Calculated properties

At the r2SCAN+D3(BJ) level, TaNbS4 in P2/m shows a mean distance from the Ta site to its 6 nearest neighbours of 2.461 Å.
According to r2SCAN+D3(BJ), TaMo2S3Se3 in Cm has a mean distance from the Ta site to its 6 nearest neighbours of 2.469 Å.
At the r2SCAN+D3(BJ) level, Nb2Ta2S7Te in Pm shows a mean distance from the Ta site to its 6 nearest neighbours of 2.494 Å.
According to HSE06 hybrid DFT, In3GaTa4O16 in C2 has a mean distance from the Ta site to its 6 nearest neighbours of 1.999 Å.
According to r2SCAN meta-GGA, Hf2TiTaO8 in C2/m has a mean distance from the Ta site to its 6 nearest neighbours of 1.992 Å.
At the r2SCAN meta-GGA level, Sr2Ta3O8 in C2/m shows a mean distance from the Ta site to its 6 nearest neighbours of 2.069 Å.